{"compound": "GaP with 1×10¹⁵ cm⁻³ Zn at +0.5% strain", "method": "VASP (r2SCAN)", "remark": "the next with an even envelope", "next-level splitting [meV]": 29.0}
{"compound": "Cd₂IKO₆", "space_group": "R3", "method": "r²SCAN", "formation energy per atom [eV/atom]": -1.05}
{"compound": "AsTaTc₂", "space_group": "Fm3̄m", "method": "r²SCAN", "formation energy per atom [eV/atom]": -0.24}
{"compound": "F₆Na₂Pb", "space_group": "P3̄1m", "system": "(101̄0) face", "method": "band alignment in G0W0 (on r2SCAN's bands)", "G₀W₀ ionisation potential (IP) [eV]": 10.79, "E_vac − E_CBM (G0W0, most stable face) [eV]": 3.01}
{"compound": "H|Si2|Cl at +0.5% strain with 15×10¹² holes per cm²", "method": "VASP (PBE, rigid bands)", "Stark shift ΔE_g [meV]": -31, "gate bias voltage [V]": -1.33, "capacitive effective thickness [nm]": 1.70}
{"compound": "C: diamond with 3 C removed, in charge state −1, structure 1a3510", "method": "Our DFT code (PBEsol)", "energy change from the start [eV]": 1.48}
{"compound": "AsNiSe", "space_group": "P2₁3", "system": "(210) face, spin-unpolarized", "method": "r²SCAN", "workfunction [eV]": 5.00}
{"compound": "Au₃Ni/Re(0001) (ε = −1.5%, T = 400 °C)", "method": "Our DFT code (PBE)", "d-band centre (ε_d) [eV]": -3.93, "lowest second-layer exchange energy [eV]": 0.70, "ΔE_ads(CO) [eV]": -1.38, "stretching frequency ν(M–CO) at the on-top site [cm-1]": 465, "C–O stretching mode of atop-bound CO [cm-1]": 2029}
{"compound": "AuSiY", "space_group": "P6₃/mmc", "method": "r²SCAN", "magnetic moment per atom [μB per atom]": 0.00}
{"compound": "B2 Mg₀.₅Hg₀.₅", "system": "(110) face", "method": "r²SCAN", "γ_surf [J/m2]": 0.60}
{"compound": "RaAc2Pd2Pt", "space_group": "Cmcm", "method": "r2SCAN+rVV10", "theoretical density [g/cm^3]": 10.37, "E_hull (compound itself excluded from the hull) [meV/atom]": 10, "E_coh per atom [eV/atom]": 4.89, "total DOS at the Fermi energy [per eV per atom]": 0.51}
{"compound": "EuIn₂Ni", "space_group": "Cmcm", "system": "(112) face", "method": "r²SCAN", "kinetic barrier to dissociation of surface-bound NH₃ with the r2SCAN meta-GGA [eV]": 0.92, "r2SCAN E_act for surface dissociation of NH₃ (gas-phase initial state) [eV]": 0.03, "r2SCAN dissociative adsorption energy of NH₃ (adjacent fragments) [eV]": -0.98, "NH₃ dissociation TS energy (r2SCAN) [eV]": 0.03, "r2SCAN molecular adsorption energy of NH₃ [eV]": -0.88}
{"compound": "AcCuSi", "space_group": "I41md", "method": "r²SCAN", "atomic volume [Å^3/atom]": 23.2}
{"compound": "B-containing Σ = 5 (310) CSL boundary in Cu", "method": "Our DFT code (PBE)", "ideal work of separation [J/m2]": 2.96, "grain boundary segregation energy [eV per solute]": -1.25, "segregation energy of the most weakly bound solute [eV]": -1.25, "grain boundary expansion [Å]": 0.480}
{"compound": "CoNiScSi₂", "space_group": "P4/nmm", "method": "r²SCAN", "calculated band gap E_g [eV]": 0.00}
{"compound": "RhCu2Be2", "space_group": "P2/m", "system": "(001) surface", "method": "RPBE", "RPBE adsorption energy of H [eV]": -0.47, "RPBE adsorption energy of N [eV]": -0.91, "RPBE adsorption energy difference E_ads(H) − E_ads(N) [eV]": 0.44}